{"formula": "Ti(CH3)Cl3 adsorbed on Al-terminated γ-TiAl(110) precovered with 6.6 C2H5 per nm²", "case": "1.37 nm² cell", "xc": "optB88-vdW//rev-vdW-DF2", "remark": "the same calculation in rev-vdW-DF2 missed its lab check on clean surfaces; the surface itself rearranges; an adsorbed state may be short-lived; may include a further rebuilding of the surface; it binds differently on the clean surface", "change in adsorption energy from the clean surface (positive if weaker) [eV]": 1.74}
{"formula": "TiBr4 adsorbed on Si-terminated C54-TiSi2(111) precovered with 3.7 N(CH3)2 per nm²", "case": "1.36 nm² cell", "xc": "r²SCAN+rVV10//rev-vdW-DF2", "remark": "the same calculation in rev-vdW-DF2 missed its lab check on clean surfaces; an adsorbed state may be short-lived; it binds differently on the clean surface", "change in adsorption energy from the clean surface (positive if weaker) [eV]": 0.15}
{"formula": "HF adsorbate on Si-terminated TaSi₂(101̄2) bearing 19.6 F atoms nm⁻²", "case": "1.53 nm² of surface per periodic cell", "xc": "optB88-vdW//rev-vdW-DF2", "remark": "the same calculation in rev-vdW-DF2 missed its lab check on clean surfaces; the surface itself rearranges; the layer rearranges into a lower form than its reference; the layer has a lower arrangement that the search missed; may include a further rebuilding of the surface; it binds differently on the clean surface", "change in adsorption energy from the clean surface (positive if weaker) [eV]": -0.38}
{"formula": "SiH₃Cl* on acac-precovered CoSi(100) (mixed Co–Si termination, 2.6 acac ligands/nm²)", "case": "1.56 nm² cell, acac: acetylacetonate", "xc": "r²SCAN+rVV10//rev-vdW-DF2", "remark": "the same calculation in rev-vdW-DF2 missed its lab check on clean surfaces; it may split as it lands; the slab's lower magnetic state isn't used; the clean surface's cell may differ in width", "change in adsorption energy from the clean surface (positive if weaker) [eV]": 1.08}
{"formula": "Al(CH₃)₂Cl adsorbate on Al-terminated Al₃Ti(110) bearing 15.0 F atoms nm⁻²", "case": "1.4 nm² of surface per periodic cell", "xc": "RPBE//rev-vdW-DF2", "remark": "the same calculation in rev-vdW-DF2 missed its lab check on clean surfaces; the surface itself rearranges; the layer rearranges into a higher form than its reference, and a lower one may exist; an adsorbate has partly split; an adsorbed state may be short-lived; the layer has a lower arrangement that the search missed; may include a further rebuilding of the surface; it binds differently on the clean surface", "change in adsorption energy from the clean surface (positive if weaker) [eV]": -0.16}
{"formula": "Rh(hfac)(CO)2 adsorbed on Rh(211) precovered with 5.6 O per nm²", "case": "1.78 nm² cell, hfac: hexafluoroacetylacetonate", "xc": "optB88-vdW//rev-vdW-DF2", "remark": "the same calculation in rev-vdW-DF2 missed its lab check on clean surfaces; it binds differently on the clean surface", "change in adsorption energy from the clean surface (positive if weaker) [eV]": 1.74}
{"formula": "CH3CH(CH3)OH adsorbed on Mo(110) precovered with 1.1 PhMe per nm²", "case": "1.75 nm² of surface per periodic cell", "xc": "optB88-vdW//rev-vdW-DF2", "remark": "the same calculation in rev-vdW-DF2 missed its lab check on clean surfaces; the clean surface's cell may differ in width", "change in adsorption energy from the clean surface (positive if weaker) [eV]": 0.09}
{"formula": "Si₂H₆ on the Si-terminated CoSi₂(111) surface with a precoverage of 2.7 Cp per nm²", "case": "1.49 nm² of surface per periodic cell", "xc": "r²SCAN+rVV10//rev-vdW-DF2", "remark": "the same calculation in rev-vdW-DF2 missed its lab check on clean surfaces; the search may have missed a lower arrangement of the layer; the clean surface's cell may differ in width", "change in adsorption energy from the clean surface (positive if weaker) [eV]": -0.03}
{"formula": "Ir(CH₂CHCH₂)(CO)₃ on NH/Ir(111) at a precoverage of 5.6 NH/nm²", "case": "1.61 nm² of surface per periodic cell", "xc": "rev-vdW-DF2", "remark": "this method missed its lab check on clean surfaces; a bond is so stretched that an adsorbate may be little more than its pieces; a ligand is bound by another atom than usual; the layer rearranges into a higher form than its reference, and a lower one may exist; an adsorbed state may be short-lived; it may split as it lands; the layer has a lower arrangement that the search missed; the search may have missed a lower arrangement of the layer", "change in adsorption energy from the clean surface (positive if weaker) [eV]": 1.10}
{"formula": "CH₃ on Ru(101̄5) with 1.2 DMBD nm⁻² preadsorbed", "case": "1.69 nm² cell, dmbd: 2,3-dimethylbutadiene", "xc": "optB88-vdW//rev-vdW-DF2", "remark": "the same calculation in rev-vdW-DF2 missed its lab check on clean surfaces; the clean surface's cell may differ in width", "change in adsorption energy from the clean surface (positive if weaker) [eV]": -0.02}
{"formula": "Si2H6 adsorbed on Ru/Si-terminated CsCl-type RuSi(110) precovered with 14.4 Si per nm²", "case": "0.97 nm² cell", "xc": "r²SCAN+rVV10//rev-vdW-DF2", "remark": "the same calculation in rev-vdW-DF2 missed its lab check on clean surfaces; an adsorbate has partly split; it may split as it lands; it binds differently on the clean surface", "change in adsorption energy from the clean surface (positive if weaker) [eV]": 2.79}
{"formula": "AlI₃_ad on the NiAl(110) facet terminated by both Al and Ni and already bearing CO at a surface density of 8.5 nm⁻²", "case": "0.94 nm² of surface per periodic cell", "xc": "optB88-vdW//rev-vdW-DF2", "remark": "the same calculation in rev-vdW-DF2 missed its lab check on clean surfaces; it may split as it lands; it binds differently on the clean surface", "change in adsorption energy from the clean surface (positive if weaker) [eV]": 1.32}